Simulation summary

formula  space group  case  theory  remark  result
ordered KTa₀.₅Nb₀.₅O₃  Pm  -  PBEsol  -  V/N 12.7 A^3/atom
ordered Ga₀.₅Al₀.₅P  P3m1  1 GPa  PBE+D3(BJ)  -  V/N 20.1 A^3/atom
Mg₂FeIr₅B₂  P4/mbm  -  PBE  -  magnetic moment per atom 0.00 μB/atom
MnRh₂NiAl₄  Cmmm  -  SevenNet-l3i5 (machine-learned potential)  -  lowest ω_opt(Γ) (< 0 if imaginary) 83.39 1/cm
Sn₃P₄  P6₃/m  -  PET-MAD-S 1.6 (machine-learned potential)  -  c44 16.32 GPa
ScGaO₃  R32  -  SevenNet-l3i5 (machine-learned potential)  -  incompressibility 181 GPa
Ag5In3Sb4  Pmm2  -0.8% biaxial strain in the (001) plane  PBEsol  -  density of states within about 0.4 eV of the Fermi energy 0.380 states/eV per atom; elastic strain energy 0.862 meV per atom; mean in-plane stress σ_∥ (positive = tensile) -0.632 GPa
B2 ZrRu  Pm-3m  -  PBEsol  doubtful  mean Fermi velocity ⟨v_F⟩ 6.331 10⁵ m/s